Computed values

crystal & system & theory & remark & E(q = +2, Req of q = +1) − E(q = +2, Req of q = +2) [eV] & Huang–Rhys factor in charge state +2, starting from the geometry of charge state +1 & effective phonon energy ħΩ in charge state +2, along the +2/+1 configuration coordinate [meV] & E(q = +1, Req of q = +2) − E(q = +1, Req of q = +1) [eV] & Huang–Rhys factor in charge state +1, starting from the geometry of charge state +2 & effective phonon energy ħΩ in charge state +1, along the +2/+1 configuration coordinate [meV] \\
\hline
rock-salt MgO & substitutional Co on the Mg site, total magnetic moment 1 μB for q = +2 and 0 μB for q = +1 & DD-r2SCAN & the spin is unsure; a lower electronic state was found; such values missed their lab check & 0.91 & 12 & 67 & 0.98 & 13 & 70 \\